DFT results

## monoclinic ScZr₃Mn₈ (space group Cm)
DFT-r2SCAN results
stiffness matrix element C11: 158 GPa
stiffness matrix element C12: 23.6 GPa
stiffness matrix element C13: 27.5 GPa
stiffness matrix element C22: 195 GPa
stiffness matrix element C23: 20.3 GPa
stiffness matrix element C33: 176 GPa

## tetragonal Hf₂Co₂Pt₂ZnAl (space group P4̄m2)
DFT-r2SCAN results
stiffness matrix element C11: 295 GPa
stiffness matrix element C12: 93.0 GPa
stiffness matrix element C13: 150 GPa
stiffness matrix element C33: 236 GPa
stiffness matrix element C44: 97.0 GPa
stiffness matrix element C66: 41.9 GPa

## monoclinic Ca₈RhSn₂ (space group C2/m)
DFT-r2SCAN results
stiffness matrix element C44: 24.9 GPa
stiffness matrix element C55: 13.3 GPa
stiffness matrix element C66: 28.2 GPa
stiffness matrix element C15: -5.1 GPa
stiffness matrix element C25: 2.9 GPa
stiffness matrix element C35: -5.3 GPa

## monoclinic Ti₄Pd₃Al₂ (space group C2/m)
DFT-r2SCAN results
stiffness matrix element C44: 78.6 GPa
stiffness matrix element C55: 59.7 GPa
stiffness matrix element C66: 79.8 GPa
stiffness matrix element C15: 27.5 GPa
stiffness matrix element C25: 6.5 GPa
stiffness matrix element C35: -49.4 GPa

## monoclinic C₈H₂Cu₂N₁₂O (space group C2/c)
r²SCAN+rVV10 results
stiffness matrix element C11: 48.2 GPa
stiffness matrix element C12: 19.5 GPa
stiffness matrix element C13: 24.9 GPa
stiffness matrix element C22: 30.8 GPa
stiffness matrix element C23: 20.4 GPa
stiffness matrix element C33: 32.1 GPa

## cubic MgCu₂Al (space group Fm3̄m)
DFT-r2SCAN results
stiffness matrix element C11: 142 GPa
stiffness matrix element C12: 88.6 GPa
stiffness matrix element C44: 90.9 GPa

## triclinic C₁₂H₃₂Cl₂CuN₄O₈ (space group P1̄)
r²SCAN+rVV10 results
stiffness matrix element C44: 4.0 GPa
stiffness matrix element C55: 5.0 GPa
stiffness matrix element C66: 6.3 GPa
stiffness matrix element C14: 1.7 GPa
stiffness matrix element C15: -0.3 GPa
stiffness matrix element C16: 0.7 GPa

## monoclinic SrCa₂SnTe₄ (space group P2/m)
r²SCAN+rVV10 results
stiffness matrix element C11: 71.7 GPa
stiffness matrix element C12: 20.8 GPa
stiffness matrix element C13: 31.0 GPa
stiffness matrix element C22: 72.3 GPa
stiffness matrix element C23: 29.6 GPa
stiffness matrix element C33: 64.2 GPa